Crystal & Space group & Method & Result \\
\hline
CdSnGeO5 & C2/c & r2SCAN shifted to the HSE06 gap & refractive index n (λ → ∞) 1.88; high-frequency dielectric constant 3.52; n(589 nm) 1.91; long-wavelength Δn 0.045; Δn at 589 nm 0.046; V-number 34 \\
MnFe4Ni15 & P4/mmm & DFT-r2SCAN & enthalpy of formation -0.15 eV per atom \\